First-principles data

Within PBE, a neutral V_{Fe} center in marcasite FeTe2 (24-atom cell, Te-rich growth conditions) is found to have a defect formation energy of 0.68 eV. an orthorhombic Nb2S5(010) slab (Pmmn) (d_slab = 22.6 Å) was studied in PBE (remark: doubtful: it includes the strain energy of another functional's geometry), where its surface energy equals 0.27 J/m².